{"formula": "tetragonal Ta2CoAl8", "sg": "P4/mmm, No. 123", "case": "(112) face, no spin", "xc": "DFT-r2SCAN", "surface formation energy [J/m^2]": 1.3}
{"formula": "monoclinic Pb2WO5", "sg": "C2/m, No. 12", "case": "(20-1) face", "xc": "DFT-r2SCAN", "surface formation energy [J/m^2]": 0.4}
{"formula": "monoclinic Cu2Ga2Te3S", "sg": "C2, No. 5", "case": "(11-1) face", "xc": "DFT-r2SCAN", "surface formation energy [J/m^2]": 0.4}
{"formula": "MnP-type PdSi", "sg": "Pnma", "case": "(011) surface", "xc": "DFT-r2SCAN", "surface formation energy [J/m^2]": 1.2}
{"formula": "orthorhombic BaMg2F6", "sg": "Pnma, No. 62", "case": "(010) face", "xc": "DFT-r2SCAN", "surface formation energy [J/m^2]": 0.6}
{"formula": "tetragonal Ba5GeBr4", "sg": "I4/m, No. 87", "case": "(110) face", "xc": "DFT-r2SCAN", "surface formation energy [J/m^2]": 0.3}
{"formula": "trigonal LaMnSbO6", "sg": "P312, No. 149", "case": "(10-11) face", "xc": "DFT-r2SCAN", "surface formation energy [J/m^2]": 1.1}
{"formula": "monoclinic Rb4HfO4", "sg": "P2_1/c, No. 14", "case": "(011) face", "xc": "DFT-r2SCAN", "surface formation energy [J/m^2]": 0.4}
{"formula": "ZnIn2Se4", "sg": "I-4", "case": "(100) surface", "xc": "DFT-r2SCAN", "surface formation energy [J/m^2]": 0.5}
{"formula": "rhombohedral NiGeO3", "sg": "R-3, No. 148", "case": "(0001) face", "xc": "DFT-r2SCAN", "surface formation energy [J/m^2]": 1.0}
{"formula": "tetragonal TaNb4Ge3", "sg": "I4/mcm, No. 140", "case": "(001) face", "xc": "DFT-r2SCAN", "surface formation energy [J/m^2]": 2.0}
{"formula": "La2Cu7Ga3", "sg": "P2/m", "case": "(001) surface", "xc": "DFT-r2SCAN", "surface formation energy [J/m^2]": 1.1}
{"formula": "FeCo4Ga", "sg": "P3m1", "case": "(01-11) surface", "xc": "DFT-r2SCAN", "surface formation energy [J/m^2]": 2.3}
{"formula": "tetragonal Ti2Si", "sg": "I4/mcm, No. 140", "case": "(111) face", "xc": "DFT-r2SCAN", "surface formation energy [J/m^2]": 2.5}
{"formula": "triclinic Fe13Si2", "sg": "P-1, No. 2", "case": "(011) face", "xc": "DFT-r2SCAN", "surface formation energy [J/m^2]": 2.4}
{"formula": "LaNi5In", "sg": "P63/mmc", "case": "(0001) surface", "xc": "DFT-r2SCAN", "surface formation energy [J/m^2]": 1.5}
{"formula": "rhombohedral Hf3N", "sg": "R-3c, No. 167", "case": "(01-12) face", "xc": "DFT-r2SCAN", "surface formation energy [J/m^2]": 2.2}
{"formula": "tetragonal Hf2Ge", "sg": "I4/mcm, No. 140", "case": "(332) face", "xc": "DFT-r2SCAN", "surface formation energy [J/m^2]": 2.1}
{"formula": "tetragonal Li2ZnSnTe4", "sg": "I-42m, No. 121", "case": "(001) face", "xc": "r2SCAN+rVV10", "surface formation energy [J/m^2]": 0.4}
{"formula": "orthorhombic LiPbInO4", "sg": "Imma, No. 74", "case": "(001) face", "xc": "DFT-r2SCAN", "surface formation energy [J/m^2]": 1.0}
{"formula": "rhombohedral Ga3VO7", "sg": "R3m, No. 160", "case": "(11-20) face", "xc": "DFT-r2SCAN", "surface formation energy [J/m^2]": 1.6}
{"formula": "tetragonal Sn2GeSi", "sg": "I-42d, No. 122", "case": "(102) face", "xc": "DFT-r2SCAN", "surface formation energy [J/m^2]": 0.9}
{"formula": "tetragonal ScAgSn2", "sg": "P4/mmm, No. 123", "case": "(212) face", "xc": "DFT-r2SCAN", "surface formation energy [J/m^2]": 0.7}
{"formula": "monoclinic BaSr2Au2", "sg": "P2_1/m, No. 11", "case": "(10-1) face", "xc": "DFT-r2SCAN", "surface formation energy [J/m^2]": 0.4}